Calculated properties

carborundum in F-43m, Si_i at the Si core of the Lomer edge dislocation, Burgers vector 1/2⟨110⟩, line along ⟨110⟩, glide plane (001), core structure: 5/7 ring, one defect per 12.3 Å of line
functional: r2SCAN meta-GGA
remark: this method missed its lab check in Si; an electronic state is unsure; the crystal between the cell's cores is strongly sheared
Eb to the dislocation (Eb > 0 attractive), EF at midgap, q_core = +1, q_bulk = +3: 6.24 eV
dislocation binding energy of the defect with charge +2, positive if attractive: 6.13 eV
dislocation binding energy of the defect with charge +1, positive if attractive: 7.29 eV
dislocation binding energy of the defect with charge 0, positive if attractive: 7.68 eV

elemental silicon in Fd-3m, arsenic interstitial at the 90° Shockley partial, Burgers vector 1/6⟨112⟩, line along ⟨110⟩, glide plane (111), core structure: glide set, with the single-period reconstruction, one defect per 15.4 Å of line
functional: r2SCAN meta-GGA
remark: this method missed its lab check; the clean core has a lower form, which was corrected for
dislocation binding energy of the defect with charge 0, positive if attractive: 2.52 eV
dislocation binding energy of the defect with charge +1, positive if attractive: 2.39 eV
dislocation binding energy of the defect with charge -1, positive if attractive: 2.60 eV

indium monophosphide in F-43m, interstitial Li at the core of the 30° Shockley partial dislocation with In core atoms, Burgers vector 1/6⟨112⟩, line along ⟨110⟩, glide plane (111), core structure: glide set, with its core atoms paired along the line, one defect per 16.7 Å of line
functional: dielectric-dependent r2SCAN hybrid on r2SCAN geometries
remark: the same calculation in r2SCAN missed its lab check in Si; includes the potential of a charged line, which depends on the cell
dislocation binding energy of the defect with charge +1, positive if attractive: 0.35 eV

GaAs in F-43m, B on Ga's site at the As core of the 30° Shockley partial, Burgers vector 1/6⟨112⟩, line along ⟨110⟩, glide plane (111), core structure: glide set, with its core atoms paired along the line, one defect per 16.0 Å of line
functional: HSE06 on r2SCAN geometries
remark: the same calculation in r2SCAN missed its lab check in Si
defect–dislocation interaction energy, attraction counted as positive, Fermi energy 0.12 eV above the valence band edge: 0.33 eV
defect–dislocation interaction energy, attraction counted as positive, Fermi energy 0.93 eV above the valence band edge: 0.33 eV